Calculated properties

[r2SCAN+rVV10] hydroxylated α-Al2O3(0001) surface with 15.3 bridging OH groups per nm², Al atom (bonded to 3 Br, and to 3 O of the surface) of intact adsorbed AlBr3, surface concentration Γ = 0.73 nm⁻²: Al-Br bond length (min) = 2.41 Å, longest Al–Br bond = 2.46 Å, distance from Al to the nearest surface O atom = 1.99 Å, longest Al–O(surf) bond length = 2.02 Å, height above the topmost non-hydrogen atom of the adsorbate-free surface = 1.4 Å